First-principles data

At the r²SCAN+rVV10 level, a S<sub>N</sub> center in HgCoC<sub>4</sub>N<sub>4</sub>Se<sub>4</sub> in P1 (sublattice concentration 1/8) shows a total magnetization of the cell of 5 μ_B and a largest single-site spin moment (m<sub>max</sub>) of 2.476 μ_B.

According to r²SCAN+rVV10, Sn substituting for Ga in Ga2MnWO8 in Cmmm (1 in 8) has a total magnetization of the cell of 13 μ_B and a largest single-site spin moment (m<sub>max</sub>) of 2.782 μ_B.

At the GGA-PBEsol level, a Ti<sub>V</sub><sup>×</sup> center in Ti<sub>2</sub>VO<sub>6</sub> in P4<sub>2</sub>/mnm (supercell size: 36 atoms) shows a total magnetization of the cell of 3 μ_B and a largest single-site spin moment (m<sub>max</sub>) of 0.732 μ_B.

At the r²SCAN level, Ga substituting for Co in MnCoPt6 in P4/mmm (1 in 4) (remark: not the ground state; doubtful) shows a total magnetization of the cell of 28.91 μ_B.

At the GGA-PBEsol level, a Mn<sub>Co</sub> center in AuCoO<sub>2</sub> in P6<sub>3</sub>/mmc (sublattice concentration 1/8) (remark: doubtful: the moment doesn't fit the electron count, so bands are partly filled on this k-mesh) shows a total magnetization of the cell of 3.625 μ_B and a largest single-site spin moment (m<sub>max</sub>) of 2.684 μ_B.

At the AK13 level, a V<sub>Pd</sub><sup>×</sup> center in KNaPdS<sub>2</sub> in Cmc2<sub>1</sub> (supercell size: 50 atoms) (remark: doubtful: the run may have ended in a false, metastable or unconverged electronic or spin state) shows a total magnetization of the cell of 0.009 μ_B and a largest single-site spin moment (m<sub>max</sub>) of 0.204 μ_B.

According to GGA-PBEsol, Si substituting for As (site 1 of 2) in Al3PAs2 in P63mc (1 in 16) (remark: doubtful: the moment doesn't fit the electron count, so bands are partly filled on this k-mesh) has a total magnetization of the cell of 0.556 μ_B and a largest single-site spin moment (m<sub>max</sub>) of 0.115 μ_B.

According to HSE, a Cl<sub>N</sub> center in γ′-tetracobalt nitride (sublattice concentration 1/8) (remark: doubtful) has a total magnetization of the cell of 58.76 μ_B.

According to DFT-LDA, a neutral H interstitial in CaOBr in C2/m (24-atom cell) (remark: doubtful) has a total magnetization of the cell of 0.230 μ_B and a largest single-site spin moment (m<sub>max</sub>) of 0.013 μ_B.

At the DFT-LDA level, a Br<sub>Se</sub> center (site 4 of 4) in ordered In<sub>0.5</sub>Ga<sub>0.5</sub>Se in P3m1 (sublattice concentration 1/16) (remark: doubtful: the moment doesn't fit the electron count, so bands are partly filled on this k-mesh) shows a total magnetization of the cell of 0.555 μ_B and a largest single-site spin moment (m<sub>max</sub>) of 0.031 μ_B.

At the r²SCAN level, a Hf<sub>Cd</sub> center in chalcopyrite cadmium silicon arsenide in I-42d (sublattice concentration 1/10) shows a total magnetization of the cell of 1.998 μ_B and a largest single-site spin moment (m<sub>max</sub>) of 0.703 μ_B.

At the HISS level, a neutral Nb-on-Hf antisite (site 1 of 2) in TiHf2NbO8 in Cmm2 (24-atom cell) shows a total magnetization of the cell of 1 μ_B and a largest single-site spin moment (m<sub>max</sub>) of 0.752 μ_B.

According to GGA-PBEsol, Au substituting for Mg in Sr-åkermanite (Sr2MgSi2O7) in P-421m (1 in 4) has a total magnetization of the cell of 1 μ_B and a largest single-site spin moment (m<sub>max</sub>) of 0.299 μ_B.

According to r²SCAN+D3(BJ)-ATM, a V<sub>Al</sub><sup>×</sup> center (next to 4 P) in Ga<sub>3</sub>Al<sub>3</sub>P<sub>4</sub>As<sub>2</sub> in Cm (supercell size: 36 atoms) (remark: doubtful: the moment doesn't fit the electron count, so bands are partly filled on this k-mesh) has a total magnetization of the cell of 1.222 μ_B and a largest single-site spin moment (m<sub>max</sub>) of 0.371 μ_B.

At the HSE03 level, a Mn<sub>Ti</sub> center (4-fold site) in Ti<sub>8</sub>C<sub>4</sub>N in R-3m (sublattice concentration 1/16) shows a total magnetization of the cell of 3.209 μ_B and a largest single-site spin moment (m<sub>max</sub>) of 2.953 μ_B.

At the GGA-PBEsol level, Sb substituting for Be in BeO in P42/mnm (1 in 32) shows a total magnetization of the cell of 1 μ_B and a largest single-site spin moment (m<sub>max</sub>) of 0.152 μ_B.